c-Zr3N4 (I-43d), Mn substituting for Zr, 1 in 12 / r²SCAN (remark: doubtful: the moment doesn't fit the electron count, so bands are partly filled on this k-mesh) / net spin moment of the cell 3.879 μB / largest spin moment on one atom 3.500 μB
rock salt SrO, substitutional Ag on the Sr site (AgSr), 1 of 16 replaced / r²SCAN (remark: doubtful) / net spin moment of the cell 0.999 μB / largest spin moment on one atom 0.224 μB
InGaAlP3 (Pmm2) / PET-OMat-S (machine-learned potential) / volume 22.6 Å³/atom
Pb4 S4 Se1 Sr1 (No. 44) / LDA (remark: doubtful: it includes the strain energy of another functional's geometry) / energy of mixing from SrPb4Se5 and SrPb4S5 in the Immm structure -0.218 meV/atom
Y4In5Se3 (C2/m) / SevenNet-l3i5 (machine-learned potential) / formation energy -0.94 eV/atom
Ge2 Sb1 Te4 (No. 12), (110)-oriented surface, film thickness 3.9 Å / PBEsol / density of states within about 0.2 eV of the Fermi level 0.518 states/eV per atom
indium gallium aluminum arsenide In3Ga2Al2As7 (No. 119), neutral As vacancy (VAs) (next to 2 Al and 2 In), 28-atom supercell / PBEsol / mean outward shift of the defect site's first shell of neighbours -0.194 Å / largest shift of a host atom 0.750 Å
LiAg2SbSe4 (I-4), Zn substituting for Ag (site 2 of 2), 1 in 8 / MS0 / calculated widest gap near the Fermi level 0.492 eV / calculated gap between filled and empty levels 0.000 eV
Te (Pm-3m), (110) surface, 11.1 Å film / SevenNet-0 (machine-learned potential) / surface energy 0.07 J/m2
calcium ruthenium silicide Ca2RuSi2 (No. 12) / PET-MAD-S 1.6 (machine-learned potential) / formation energy -0.61 eV/atom
Mo4 S1 Se6 Te1 (No. 6), neutral Mo vacancy (VMo) (site 3 of 4), 24-atom simulation cell, with respect to the elemental phases / r²SCAN+D3(BJ) (remark: doubtful: the cell, or its vacuum, may be too small for this result) / formation energy 4.58 eV
mercury zinc selenide HgZn2Se3 (No. 9), (010)-oriented surface, film thickness 12.3 Å / r²SCAN / electron affinity 4.36 eV
titanium carbide Ti2C (No. 141), substitutional Ga on the Ti site (GaTi), 1 of 16 replaced / r²SCAN / lattice constant a 6.088 Å / lattice constant c 8.592 Å / mean distance from the doped site to its 3 nearest neighbours 2.217 Å / change in volume per atom -0.892 %
VAl2Cl8 (C2/c), neutral He interstitial, 44-atom cell / r²SCAN+D3(BJ) / calculated widest gap near the Fermi level 2.683 eV / calculated gap between filled and empty levels 2.683 eV
Mg2FeRh4Ge (P4/mmm), neutral Mg vacancy (site 2 of 2), 32-atom cell, from the pure elements / r²SCAN / formation energy 2.64 eV
kesterite-type Cu2ZnSnSe4, substitutional Ni on the Sn site (NiSn), 1 of 5 replaced / PBEsol+DMFT / largest lasting moment of a d shell in the paramagnet 0.396 μB / largest instantaneous moment of a d shell 1.016 μB
As1 Cd4 Mg4 S2 Te5 (No. 3), middle impurity pair / BEEF-vdW (remark: doubtful: it includes the strain energy of another functional's geometry) / interaction energy of the pair (negative for attraction) 0.009 eV
Ir-Zn compound Ir3Zn (No. 44), (100)-oriented surface, film thickness 8.2 Å / MGGAC / work function 4.76 eV
CsRb2Mg12As9 (Cmmm) / HSE06 / density 3.310 g/cm³ / mean distance to the nearest neighbour 2.789 Å / lattice constant a 6.304 Å / lattice constant b 18.91 Å / lattice constant c 10.69 Å / mean distance from Cs to its 20 nearest neighbours 4.171 Å
In4As3PS4 (Cm) / HSE06 (remark: doubtful: it includes the strain energy of another functional's geometry) / formation energy -0.34 eV/atom
Fe3WB4 (Pc) / MACE-MPA-0 (machine-learned potential) / formation energy -0.28 eV/atom
Y2Rh3Au (R-3m), Ni substituting for Au, 1 in 4 / r²SCAN+rVV10 / substitution energy 0.17 eV
In-Ga-Bi compound In6GaBi2 (No. 12) / r²SCAN / formation energy 0.07 eV/atom
Mg-Ir compound MgIr4, (110) surface slab, approx. thickness: 13 Å, orientation: {210} (parent cubic basis) / MS-PBEl / work function 5.05 eV
Sc-Pt-In compound ScPt2In (No. 123) / PET-MAD-S 1.6 (machine-learned potential) / lowest optical phonon at the zone centre (negative if imaginary) 78.31 cm⁻¹
Zr-Ni-Zn compound ZrNiZn3 (No. 11) / PBEsol / volume 14.6 Å³/atom
As1 P1 Rh1 (No. 14), (010)-oriented surface, film thickness 11.8 Å / SCAN+rVV10 (remark: doubtful: it includes the strain energy of another functional's geometry) / surface energy 1.65 J/m2
cadmium arsenide CdAs2 (No. 98) / LAK / calculated widest gap near the Fermi level 0.926 eV / calculated gap between filled and empty levels 0.926 eV; vs experiment: band gap = 1.0 eV (tetragonal)
Ir-Cu-Al compound IrCuAl2 (No. 225), neutral Cu-on-Al antisite (CuAl), 32-atom simulation cell, with respect to the elemental phases / PBEsol / formation energy 0.89 eV
strontium calcium ruthenium oxide Sr2CaRuO6 (No. 225) / HSE06 (remark: not the ground state) / calculated band gap 0.00 eV
calcium iridium zinc phosphide Ca2Ir4ZnP3 (No. 115), neutral Zn-on-P antisite (ZnP) (5-fold site), 30-atom supercell / SG4 / density of states within about 0.4 eV of the Fermi level 0.367 states/eV per atom
Ti2Ta2Co (I4/mmm) / PBEsol / lattice constant a 3.102 Å / lattice constant c 16.01 Å